{"compound": "hydroxylated monoclinic HfO2(-111), with 2.3 terminal OH and 2.3 bridging OH per nm²", "system": "surface Hf atom (bonded to 6 O, and to Cl of the adsorbate; 1.5 Å below the adsorbate-free surface's top heavy atom; one of 2 alike) beside reacted SiMe2Cl2 (split into C2H6ClSi (on Hf and O) and Cl (on Hf)), coverage 0.76 per nm²", "method": "r2SCAN ΔSCF on r2SCAN+rVV10 geometries", "remark": "its lab check passed, but had no case like this; other products may be lower; less sure for a transition metal in a compound", "binding energy offset of the hafnium 4f7/2 photoemission peak from the substrate's own peak [eV]": 0.09, "initial-state part of BE(Hf 4f7/2) − BE(substrate Hf 4f7/2) [eV]": 0.00, "final-state component of the Hf 4f7/2 CLS (referenced to the substrate line) [eV]": 0.09}